Simulation summary

Compound & Space group & Case & Method & Remark & Result \\
\hline
unsupported (100) film of bct (P42/mnm) ZnO, 6 cation layers thick & - & indices based on a 5.5 × 5.5 × 3.3 Å unit cell, 2×1 supercell, coverage of 4 H$_{2}$O per 36 Å² on each side & r2SCAN+rVV10 & not checked against measurements & surface stress along the cell's 6.51 Å edge (positive if tensile) 0.64 N/m; surface stress perpendicular to the cell's 6.51 Å edge (positive if tensile) 0.78 N/m; magnitude of the shear surface stress along the cell's 6.51 Å edge 0.00 N/m \\
AlH(CH$_{3}$)$_{2}$ on aluminum-terminated γ-TiAl(110) with a pre-existing bromine coverage of 7.3 atoms per nm² & - & supercell area of 1.37 nm² & rev-vdW-DF2 & the surface itself rearranges; the layer has a lower arrangement that the search missed; may include a further rebuilding of the surface & net Bader charge on the adsorbate -0.04 e; work function change on adsorption -0.20 eV; highest harmonic wavenumber of the adsorbate 3028 cm-1 \\
bare 4H-SiC(11-20) & - & C atom (in C2H6Ga; bonded to 3 H and Ga; one of 2 alike) of reacted GaMe3 (split into C2H6Ga (on C) and CH3 (on Si)), coverage 0.93 per nm² & r2SCAN ΔSCF on r2SCAN+rVV10 geometries & not checked against measurements; other products may be lower & core-level C 1s binding-energy shift (relative to C bonded to 3 H and Ga in gaseous GaMe3) -0.58 eV; initial-state part of the C 1s shift (relative to C bonded to 3 H and Ga in gaseous GaMe3) 1.21 eV; final-state (screening) part of the C 1s shift (relative to C bonded to 3 H and Ga in gaseous GaMe3) -1.79 eV \\
4-layer stack of WSi2N4 in AbBcBbA CaAbAaC AbBcBbA BcCaCcB stacking & - & stacking written from the bottom layer up, anion sites capitalized & rev-vdW-DF2 & not checked against measurements & mean electrostatic potential at layer 2's atoms minus layer 1's (from the bottom) -132.2 mV; mean electrostatic potential at layer 3's atoms minus layer 2's (from the bottom) 136.3 mV; mean electrostatic potential at layer 4's atoms minus layer 3's (from the bottom) 135.6 mV \\
zinc-blende SiGe & F$\bar{4}$3m & P–Sb complex ($\mathrm{P_{Ge}}$–$\mathrm{Sb_{Si}}$), an ordered alloy, charge +1, spin 1/2, about C3v symmetry, nucleus: Si with 4 Ge at 2.40 Å, 10.25 Å from the atom with the most spin, mean of 3 alike & PBEsol on HSE06 geometries & the isotropic part lacks core polarization & isotropic ²⁹Si hyperfine coupling a -6.97 MHz; axial ²⁹Si hyperfine coupling b (A∥ = a + 2b) -0.69 MHz \\
interstitial O near the interface of Si2N2O on Si(001) & - & 0.3 Å into the Si from interface 2, bonded to 2 Si at charge 0, bonded to 2 Si at charge -2, Fermi level at the VBM of Si, against O2 molecules & HSE & one site in one model; the defect moves or rebonds away from this site; not checked against measurements & formation energy (charge -2) -0.41 eV \\
TiSi$_{2}$ & Cmcm & Cd substitutional on Si ($\mathrm{Cd_{Si}}$), most stable of the symmetry-inequivalent sites, chemical-potential limits from the pure elements or the onset of spontaneous vacancies, other compounds neglected & r²SCAN & not checked against measurements & solution energy (Ti-rich, Cd from bulk Cd) 0.53 eV; solution energy (Si-rich, Cd from bulk Cd) 1.24 eV \\
AlN & - & Si–vacancy complex ($\mathrm{Si_{Al}}$–$\mathrm{V_{Al}}$), charge 0, C1 symmetry, local vibrational mode: the only one, mainly a stretch of N-Si & r²SCAN & - & share of the mode's kinetic energy (on an N 1.69 Å from the defect's Si) 0.69; share of the mode's kinetic energy (on the defect's Si) 0.22; angle of the motion from the c axis (for the defect's Si) 69 degrees \\